DFT results

Sodium at an interstitial site (Na$_{\mathrm{i}}$) in stibnite (antimony trisulfide) was studied in r²SCAN+rVV10, where its Bader charge on Na for defect charge state q = +1 equals 0.85 e.
Na on Zn's site in MgZn7Se8 (F-43m) (an ordered alloy, on the 24g site with 4 Se neighbours at a mean 2.46 Å) was studied in r2SCAN, where its Bader charge on Na for defect charge state q = -1 equals 0.82 e.